Calculated properties

- GeSi (P21/m, monoclinic), -2% biaxial strain in the (001) plane: DFT-PBEsol volume 20.7 Å³ per atom
- In6S5Te, isolated sheet, +1.5% uniaxial strain along a shortest lattice vector: DFT-PBEsol energy relative to the unstrained cell 0.937 meV/atom, uniaxial stress, positive in tension 0.803 N/m
- CaInGe (P-62m): PET-OMAD-S (machine-learned potential) (remark: without LO-TO splitting) top optical phonon 190 cm⁻¹
- Al2In4P5Sb (Pm, monoclinic), -4.5% uniaxial strain along [001]: DFT-PBE (remark: doubtful: it includes the strain energy of another functional's geometry) energy relative to the unstrained cell 25.57 meV/atom
- Al2CdCo2O7 (C2/c, monoclinic): DFT-r2SCAN largest spin moment on one atom 2.970 μB
- CdGe2O4Zn (P4mm, tetragonal), at 3 GPa: rev-vdW-DF2 density of states within about 0.4 eV of the Fermi level 0.088 states/eV per atom
- O8PPb3Ta (R3m, rhombohedral): DFT (LDA) mean electron mass 0.65 electron masses
- MgNi3O4 (R-3m), +2.4% biaxial strain in the (11-20) plane: DFT-PBEsol net moment 0.00 μB per atom